According to GFN1-xTB (tight binding), WSSe in P3m1 has an energy relative to the P-6m2 order with 30% unlike pairs of 14.72 meV/atom.